Simulation summary

Calculations on the etch step (*O)3Si(NH2) + HCl(g) → (*O)3SiCl + NH3(g) (HCl replacing NH2) on α-cristobalite SiO2(101) with 4.9 NH2 per 100 Å² (1.63 nm² cell) with RPBE//r²SCAN+rVV10 (remark: not checked against measurements; a proton is already shared or passed in the adsorbed state; the surface is metastable, as it has a lower form) yield a reactant adsorption energy (negative if bound) of -0.35 eV. With r²SCAN+rVV10, we obtain for the reaction GeH4(g) + NH2* → NH(GeH3)* + H2(g) (exchange with a surface group; the two bonds swap partners) at a surface In atom on otherwise H-covered InN(0001) (H on three top atoms in four, a neighbouring In bears H, 1.30 nm² cell) (remark: not checked against measurements; the surface rearranged as it relaxed) an adsorption energy before reaction (negative if bound) of -0.53 eV, a reaction energy from separated reactants to separated products of 0.31 eV, a ΔE_rxn from the separated reactants to the adsorbed products, prior to desorption of 0.31 eV and a product desorption energy of 0.00 eV.